DFT results

Ga2La (space group P6/mmm), +2% uniaxial strain along [1-100] by SG4 → DOS near EF (about ±0.2 eV) 0.552 states/eV per atom, average electron speed at the Fermi level 4.596 10⁵ m/s, E_strain 3.990 meV per atom, uniaxial stress σ (positive in tension) 2.939 GPa